{"formula": "elementary step Ta(CH3)3Cl2* → Ta(CH3)3Cl* + Cl* on the N-terminated (10-11) surface of ε-phase TaN", "xc": "rev-vdW-DF2", "remark": "this method missed its lab check; it probably has a faster way to split", "transition-state energy relative to the adsorbed reactant [eV]": 0.24, "saddle-point energy with respect to the gaseous reactant [eV]": -3.22}
{"formula": "reaction (EtCp)* → cyclo[C(CHCH3)CHCHCHCH]* + H* on Si-terminated IrSi(011) (axes b < a < c)", "xc": "r2SCAN+rVV10//rev-vdW-DF2", "remark": "the same calculation in rev-vdW-DF2 missed its lab check", "transition-state energy relative to the adsorbed reactant [eV]": 0.31}
{"formula": "cleavage of adsorbed SiBr3Cl into adsorbed SiBr3 and one Cl adatom on the Si-terminated (021) face of TiSi2 in the C49 structure (lattice constants ordered a < c < b)", "xc": "optB88-vdW//rev-vdW-DF2", "remark": "the same calculation in rev-vdW-DF2 missed its lab check", "transition-state energy relative to the adsorbed reactant [eV]": 0.56, "saddle-point energy with respect to the gaseous reactant [eV]": 0.01}
{"formula": "the reaction ScCp2Cl* → ScCp2* + Cl* on Al/Sc-terminated Al3Sc(111)", "xc": "rev-vdW-DF2", "remark": "this method missed its lab check", "transition-state energy relative to the adsorbed reactant [eV]": 0.23, "saddle-point energy with respect to the gaseous reactant [eV]": -1.17}